[r²SCAN+rVV10] α-cristobalite SiO2(101) surface with 4.9 single silanol groups per nm², band of the antisymmetric C-H stretch of CH3 bonded to Si (6 modes per cell) at the reacting site before the step O-SiMe3* + SiH2Cl2 → O-SiH2Cl* + SiMe3Cl (earlier: SiMe3(NMe2) binds at O-H and loses NMe2 as HNMe2), 1.6 nm² cell (remark: not checked against measurements): infrared band strength per cell for out-of-plane polarisation = 17 km/mol